DFT results

We ran r²SCAN on diffusion of the pair of substitutional Nb and a vacancy on Al sites along the Σ5 (210)[001] symmetric tilt grain boundary in L12 Al3Sc (remark: not checked against measurements) and found that its segregation energy referenced to the identical defect in bulk Al3Sc (negative values favor segregation) is -1.31 eV.